Simulation summary

La6PAs5 [C2/m] / SevenNet-l3i5 (machine-learned potential) / E_form -1.61 eV/atom
Ba2Sr3Pd [Immm] / BEEF-vdW (remark: doubtful: it includes the strain energy of another functional's geometry) / E_form -0.24 eV/atom
TiMnSe4 [C2/m], nanosheet, 1L nanosheet / rev-vdW-DF2 / E_form -0.71 eV/atom
TiTa2Si4Ge2 [P1] / DFT-r2SCAN / E_form -0.40 eV/atom
MgZn2SSe2 [P3m1] / DFT-r2SCAN / E_form -1.07 eV/atom
WMo2S3Te3 [Cm] / rVV10 / E_form -0.47 eV/atom
Ba4Te3SeS4 [Cm] / SCAN+rVV10 (remark: doubtful: it includes the strain energy of another functional's geometry) / E_form -1.56 eV/atom
Rh2Ga2Ge [P-3m1] / r2SCAN+D3(BJ)-ATM / E_form -0.51 eV/atom